DFT results

According to PBEsol, ScTi₅ (P-62m) has an E_form of 0.03 eV atom⁻¹.
According to r²SCAN+D3(BJ), Al₂Ge₂O₇ (C2/m) has an E_form of -2.41 eV atom⁻¹.
According to HSE06, CaNiGa6 (P4/mmm) (remark: doubtful: it includes the strain energy of another functional's geometry) has an E_form of -0.38 eV atom⁻¹.
At the LDA level, YScIn2N4 (P4mm) (remark: doubtful: it includes the strain energy of another functional's geometry) shows an E_form of -1.06 eV atom⁻¹.
According to LDA, Sc6InBi2S3 (C2/m) (remark: doubtful: it includes the strain energy of another functional's geometry) has an E_form of -1.35 eV atom⁻¹.
At the PBEsol level, In₂AlSb₃ (Cm) shows an E_form of 0.01 eV atom⁻¹.
According to RPA@r²SCAN, Li2SrTiO4 (I-42m) has an E_form of -2.89 eV atom⁻¹.
At the HSE06 level, AlInGa₄P₂As₄ (C222) shows an E_form of -0.47 eV atom⁻¹.
According to LDA, orthorhombic NiSi (Pnma) (remark: doubtful: it includes the strain energy of another functional's geometry) has an E_form of -0.59 eV atom⁻¹. As measured, it has a formation enthalpy of -20.6 kcal/mol (298 K).
According to LDA, HgIn₂Se₂ (R-3m) (remark: doubtful: it relaxed to a cell whose proportions differ from the given one's by over 8%) has an E_form of -0.27 eV atom⁻¹.
At the rSCAN level, CsRbHfBr4I2 (Cm) shows an E_form of -1.86 eV atom⁻¹.
According to PET-OMat-S (machine-learned potential), V₇W (I4/mmm) has an E_form of -0.02 eV atom⁻¹.
According to AM05, AuInBi (P63mc) has an E_form of -0.07 eV atom⁻¹.
According to PBEsol+D3, MgGeN₂ (R-3m) (remark: doubtful: it includes the strain energy of another functional's geometry) has an E_form of -0.61 eV atom⁻¹.
According to SG4, SrCaB₄C₄ (I422) has an E_form of -0.27 eV atom⁻¹.
At the r²SCAN level, MgIrCuGa (F-43m) shows an E_form of -0.31 eV atom⁻¹.